Q: What does PBEsol give for a neutral selenium antisite on the tellurium site in a sheet of ordered GaTe0.5Se0.5 (36 atoms per supercell) (remark: doubtful)?
A: The IP is 5.71 eV.

Q: What does LDA give for a 2D slab of FePS3?
A: The IP is 4.79 eV.

As measured, the (110) surface of InP (F-43m) has an ionisation energy of 5.77 eV (single crystal, (110) face, 1x1 surface).
Q: What does PBEsol give for the (110) surface of zinc-blende InP [F-43m] (6.2 Å film)?
A: The IP is 5.21 eV.

Task: estimate the r²SCAN result for a (11-20)-oriented surface of MgIn2HfO6 [No. 164] (3.5 Å thick film).
Answer: IP 6.38 eV

Q: What does PBE+U give for a (11-20)-oriented surface of ordered Mg0.5Zn0.5S0.5Se0.5 [No. 156] (4.1 Å thick film)?
A: The IP is 6.38 eV.

Q: What does PBE+D4 give for a (10-10)-oriented surface of InGaS3 [No. 155] (5.6 Å thick film)?
A: The IP is 6.35 eV.

Task: estimate the vdW-DF-C09 result for the (0001) surface of hexagonal diamond Sn [P63/mmc] (7.6 Å film, hydrogen-capped).
Answer: IP 4.66 eV

Q: What does LDA give for a (100)-oriented surface of rutile GeO2 (11.0 Å thick film)?
A: The IP is 8.66 eV.